Relaxed structures from a DFT study of Mo(PF3)6 adsorbed on Mo(110) precovered with 1.7 PF3 per nm²

They can include metastable forms and reference structures, such as a clean host or a free molecule. Learned potentials proposed many of the starting structures, and made any amorphous part.

A slab (F27Mo101P9), relaxed in rev-vdW-DF2 with the first 50 atoms held:
137
Lattice="13.6343 0 0 -4.5448 12.8545 0 0 0 27.5" pbc="T T F"
Mo 0 0 6
Mo 2.727 0 6
Mo 5.454 0 6
Mo 8.181 0 6
Mo 10.907 0 6
Mo -0.909 2.571 6
Mo 1.818 2.571 6
Mo 4.545 2.571 6
Mo 7.272 2.571 6
Mo 9.998 2.571 6
Mo -1.818 5.142 6
Mo 0.909 5.142 6
Mo 3.636 5.142 6
Mo 6.363 5.142 6
Mo 9.089 5.142 6
Mo -2.727 7.713 6
Mo 0 7.713 6
Mo 2.727 7.713 6
Mo 5.454 7.713 6
Mo 8.181 7.713 6
Mo -3.636 10.284 6
Mo -0.909 10.284 6
Mo 1.818 10.284 6
Mo 4.545 10.284 6
Mo 7.272 10.284 6
Mo 0.909 1.286 8.226
Mo 3.636 1.286 8.226
Mo 6.363 1.286 8.226
Mo 9.089 1.286 8.226
Mo 11.816 1.286 8.226
Mo 0 3.856 8.226
Mo 2.727 3.856 8.226
Mo 5.454 3.856 8.226
Mo 8.181 3.856 8.226
Mo 10.907 3.856 8.226
Mo -0.909 6.427 8.226
Mo 1.818 6.427 8.226
Mo 4.545 6.427 8.226
Mo 7.272 6.427 8.226
Mo 9.999 6.427 8.226
Mo -1.818 8.998 8.226
Mo 0.909 8.998 8.226
Mo 3.636 8.998 8.226
Mo 6.363 8.998 8.226
Mo 9.089 8.998 8.226
Mo -2.727 11.569 8.226
Mo 0 11.569 8.226
Mo 2.727 11.569 8.226
Mo 5.454 11.569 8.226
Mo 8.181 11.569 8.226
Mo 8.195 0.013 10.448
Mo 7.261 2.56 10.447
Mo 3.629 5.127 10.44
Mo 9.096 5.162 10.431
Mo 5.464 7.725 10.435
Mo 1.804 10.272 10.431
Mo 2.731 0.002 10.462
Mo 1.82 2.573 10.462
Mo 4.545 2.571 10.458
Mo 9.988 2.575 10.472
Mo 12.724 2.569 10.459
Mo -1.815 5.138 10.463
Mo 0.908 5.145 10.466
Mo 6.362 5.143 10.47
Mo -2.727 7.712 10.462
Mo -0.001 7.715 10.462
Mo 2.737 7.705 10.467
Mo 8.182 7.713 10.457
Mo -3.634 10.282 10.46
Mo -0.912 10.287 10.459
Mo 4.535 10.293 10.472
Mo 7.27 10.281 10.464
Mo 6.362 12.849 10.471
Mo -4.542 12.851 10.459
Mo 0.916 12.853 10.467
Mo 0.91 1.278 12.592
Mo 3.625 1.277 12.591
Mo 6.342 1.296 12.584
Mo 9.102 1.277 12.609
Mo 11.832 1.284 12.579
Mo -0.006 3.857 12.599
Mo 2.727 3.863 12.595
Mo 5.449 3.852 12.605
Mo 10.931 3.861 12.59
Mo -0.909 6.422 12.598
Mo 1.805 6.437 12.592
Mo 7.28 6.43 12.614
Mo 9.991 6.43 12.589
Mo -1.823 9.001 12.601
Mo 0.897 9.004 12.581
Mo 3.631 8.983 12.593
Mo 6.37 8.991 12.586
Mo 9.1 8.998 12.592
Mo 5.484 11.549 12.613
Mo -2.722 11.564 12.608
Mo -0.015 11.566 12.608
Mo 8.203 11.568 12.601
Mo 8.162 3.869 12.655
Mo 4.565 6.441 12.669
Mo 2.712 11.574 12.654
P 8.412 3.213 14.881
P 3.293 11.341 14.909
P 4.644 6.611 15.017
F 9.072 1.736 15.171
F 4.847 11.509 15.339
F 4.359 1.467 15.674
F 2.658 3.789 15.667
F 5.469 7.775 15.728
F 3.057 9.988 15.72
F 7.177 2.985 15.857
F 9.33 3.977 15.93
F 5.23 5.418 15.9
F 3.308 6.796 15.867
F 13.373 0.633 16.001
F 0.32 3.44 15.965
F 2.722 12.313 16.031
F -3.164 11.782 16.249
P 1.645 3.405 16.829
F -0.341 12.22 16.78
P 0.738 0.095 17.101
P 4.035 0.896 17.117
F 1.508 4.846 17.46
F 5.45 1.138 17.763
F 8.792 12.072 17.905
Mo 2.104 1.615 18.298
F 12.466 2.484 18.662
F 4.473 4.043 18.651
P 0.153 2.223 19.487
P 3.509 3.116 19.485
P -1.974 12.824 19.937
F -2.8 11.484 19.992
F -0.53 12.193 20.012
F 0.107 3.52 20.378
F 2.9 4.219 20.427
F 13.183 1.215 20.541
F 4.578 2.536 20.491
F 2.433 0.373 21.456
